DFT results

According to LC-ωPBE + transition-state theory with a kT/h prefactor, a near-interface Si dangling bond backed by three O, SiO2 on Si(001) (3.1 Å into the amorphous SiO2 from interface 1, total charge 0, reaction: Si• + NH3 → Si-NH2 + H) (remark: one path at one site in one model; the bonds that change differ from those named; the products have a lower arrangement; not checked against measurements) has a log10 of the reverse-reaction rate per second with zero-point vibrational energy correction, 125 °C of 6.3 and a log10 of the reverse-reaction rate per second with zero-point vibrational energy correction, 400 °C of 9.2. At the HSE06 + transition-state theory with a kT/h prefactor level, V_O defect in the interface region of Al2O3 on Si(001) (0.5 Å into the amorphous Al2O3 from interface 2, the lower (001) face of Si against Al2O3, total charge +1, reaction: H in the O vacancy → the vacancy + H on a nearby anion) (remark: one path at one site in one model; the products have a lower arrangement; not checked against measurements) shows a log10 of the reverse-reaction rate per second with zero-point vibrational energy correction, 125 °C of -7.1 and a log10 of the reverse-reaction rate per second with zero-point vibrational energy correction, 400 °C of 1.3. According to RPBE + transition-state theory with a kT/h prefactor, a regular Si-O bond near the interface of Si4O5N2 on Si(001) (1.4 Å into the amorphous Si4O5N2 from interface 1, total charge 0, reaction: among the atoms of Si-O + H2, a step that breaks H-H and forms Si-H and O-H) (remark: one path at one site in one model; a more direct path may be much lower; the products have a lower arrangement; not checked against measurements) has a log10 of the reverse-reaction rate per second with zero-point vibrational energy correction, 125 °C of 2.2 and a log10 of the reverse-reaction rate per second with zero-point vibrational energy correction, 400 °C of 6.8. According to HISS + transition-state theory with a kT/h prefactor, V_O defect in the interface region of GeO2 on Ge(001) (2.1 Å into the amorphous GeO2 from interface 1, total charge +1, reaction: Ge-H-Ge → Ge-Ge + H on a nearby anion) (remark: one path at one site in one model; the products have a lower arrangement; not checked against measurements) has a log10 of the reverse-reaction rate per second with zero-point vibrational energy correction, 125 °C of -18.4 and a log10 of the reverse-reaction rate per second with zero-point vibrational energy correction, 400 °C of -5.4. According to r2SCAN+rVV10 + transition-state theory with a kT/h prefactor, an oxygen vacancy near the a-SiO2/β-Ga2O3(-201) interface (5.1 Å into the amorphous SiO2 from interface 1, total charge 0, reaction: Si-Si + H2 → Si-H + H-Si) (remark: one path at one site in one model; not checked against measurements) has a log10 of the reverse-reaction rate per second with zero-point vibrational energy correction, 125 °C of -17.7 and a log10 of the reverse-reaction rate per second with zero-point vibrational energy correction, 400 °C of -5.0. According to HISS + transition-state theory with a kT/h prefactor, a Si dangling bond bonded to three C atoms near the interface between nitrided SiO2 and the polar faces of 4H-SiC (0.7 Å into the 4H-SiC from interface 1, the Si face, (0001), of 4H-SiC against nitrided SiO2, total charge +1, reaction: Si-H → bare Si + H on a nearby anion) (remark: one path at one site in one model; the same calculation in HSE06 missed its lab check) has a log10 of the reverse-reaction rate per second with zero-point vibrational energy correction, 125 °C of 0.5 and a log10 of the reverse-reaction rate per second with zero-point vibrational energy correction, 400 °C of 5.8. At the r2SCAN+rVV10 + transition-state theory with a kT/h prefactor level, a regular Si-Si bond site in the near-interface region of SiO2 on (001)-oriented Si0.75Ge0.25 pseudomorphically strained to Si (1.6 Å into the Si0.75Ge0.25 from interface 1, total charge 0, reaction: Si-Si + H2S → Si-SH + H-Si) (remark: one path at one site in one model; an end point may not be fully relaxed; more than one step, with one saddle converged; the products have a lower arrangement; not checked against measurements) shows a log10 of the reverse-reaction rate per second with zero-point vibrational energy correction, 125 °C of 0.7 and a log10 of the reverse-reaction rate per second with zero-point vibrational energy correction, 400 °C of 5.9. According to HISS + transition-state theory with a kT/h prefactor, a non-defective Si-O bond near the SiO2-on-GaN interface (polar faces) (1.3 Å into the amorphous SiO2 from interface 1, the Ga face, (0001), of GaN against SiO2, total charge 0, reaction: Si-O + NH3 → Si-NH2 + H-O) (remark: one path at one site in one model; not checked against measurements) has a log10 of the reverse-reaction rate per second with zero-point vibrational energy correction, 125 °C of -27.9 and a log10 of the reverse-reaction rate per second with zero-point vibrational energy correction, 400 °C of -11.0.